We ran HSE06 hybrid DFT on CeBr₃ (cerous bromide) [P6₃/m] and found that its high-frequency dielectric constant is 4.08, its n is 2.02, its optical birefringence is 0.110, its reflectance R (hν < E_g) is 0.114 and its high-frequency polarizability α_∞ is 15.2 Å³ per formula unit. Experiment gives CeBr3 (P63/m) a refractive index of 2.09 (at 380 nm). When Pb₂O₃ (dilead trioxide) [Cmcm] is calculated with HSE06 hybrid DFT, the high-frequency dielectric constant is 6.12, the n is 2.47, the optical birefringence is 0.161, the reflectance R (hν < E_g) is 0.180 and the high-frequency polarizability α_∞ is 11.3 Å³ per formula unit. We ran r2SCAN meta-GGA on YMgScS₄ [Imma] and found that its high-frequency dielectric constant is 5.33, its ε_ion is 7.77, its n is 2.31, its optical birefringence is 0.053, its reflectance R (hν < E_g) is 0.157 and its high-frequency polarizability α_∞ is 22.9 Å³ per formula unit. When CaSb2Te4 [R-3m] is calculated with HSE06 hybrid DFT, the high-frequency dielectric constant is 16.3, the n is 4.04, the optical birefringence is 0.899, the reflectance R (hν < E_g) is 0.364 and the high-frequency polarizability α_∞ is 46.0 Å³ per formula unit.